Computed values

According to PBEsol+D3, orthorhombic K2AgAuCl5F (Fmm2, No. 42) (remark: doubtful: the gap is so narrow that the bands may be crossed or inverted) has a computed lowest direct band-gap energy E_dir of 0.239 eV.

According to r²SCAN, orthorhombic V11Mo (Immm, No. 71) has a lattice parameter a of 4.217 Å, a cell parameter along the b axis of 5.991 Å, a lattice constant c of 12.76 Å, a theoretical density of 6.759 g cm⁻³, a mean nearest-neighbour (NN) spacing of 2.561 Å and a shortest V nearest-neighbour distance of 2.537 Å.

At the GGA-PBEsol level, rhombohedral In4Al3NAs6 (R3m, No. 160) ((0001) biaxial strain, ε = +1.5%) shows an E(ε) − E(0) of 4.326 meV per atom and an average in-plane normal stress (+ tensile, − compressive) of 1.939 GPa.

According to PET-OMat-S (machine-learned potential), tetragonal La4SnSe3 (I4/mmm, No. 139) (-0.75% [110] uniaxial strain) has a volume of 30.3 Å³ per atom.